Simulation summary

Crystal & Space group & Theory & Remark & Shear modulus (Hill average) [GPa] & Young's modulus (Hill average) [GPa] & Elastic constant C11 [GPa] & Elastic constant C12 [GPa] & Elastic constant C13 [GPa] & Elastic constant C33 [GPa] \\
\hline
In4P2AsSb & P3m1 & DFT (LDA) & - & 26.42 & 69.04 & 96.01 & 46.08 & 33.76 & 117.0 \\
AlP₃ & R3̄m, #166 & PET-MAD-S 1.6 (machine-learned potential) & - & 54.30 & 133.3 & 190.3 & 43.54 & 37.22 & 129.2 \\
Cu₂TlAlS₄ & I4̄2m, #121 & DFT-PBEsol & - & 27.96 & 74.84 & 99.15 & 65.98 & 65.89 & 100.0 \\
RbNiAsF₆ & P3, #143 & CHGNet 0.3.0 (machine-learned potential) & doubtful & 8.89 & 23.88 & 57.92 & 31.05 & 17.61 & 21.24 \\